Simulation summary

an independent-particle absorption spectrum (r2SCAN, shifted to G0W0's gap) run on NaScGeS4 (space group Pnma), gap: G0W0, wavelength: 589, thickness: 500 finished: computed offset of the absorption edge above E_g = 0.49 eV, 589 nm refractive index = 2.37, birefringence (λ = 589 nm) = 0.095